Calculated properties

Calculations on orthorhombic CuMnVO4 (copper manganese vanadium oxide) in Cmcm with r2SCAN+U+rVV10 yield a magnetic moment per atom of 0.00 μB per atom.

Calculations on cubic BaSr3O4 (barium strontium oxide) in Pm-3m with DFT-HSE06 yield a magnetic moment per atom of 0.00 μB per atom.

Calculations on rhombohedral CeTh3O8 (cerium thorium oxide) in R-3m with DFT-HSE06 yield a magnetic moment per atom of 0.00 μB per atom.

Calculations on orthorhombic GaGeI in Cmcm with r2SCAN+rVV10 yield a magnetic moment per atom of 0.00 μB per atom.

With DFT-r2SCAN, we obtain for orthorhombic HfZr3N2 (hafnium zirconium nitride) in Amm2 a magnetic moment per atom of 0.00 μB per atom.

Calculations on TlBiSe2 in R-3m with DFT-r2SCAN yield a magnetic moment per atom of 0.00 μB per atom.

With DFT-r2SCAN, we obtain for orthorhombic Sr-Ir-In compound SrIrIn4 in Pmma a magnetic moment per atom of 0.00 μB per atom.

Calculations on monoclinic Rb2Sb4O11 in C2/m with DFT-HSE06 yield a magnetic moment per atom of 0.00 μB per atom.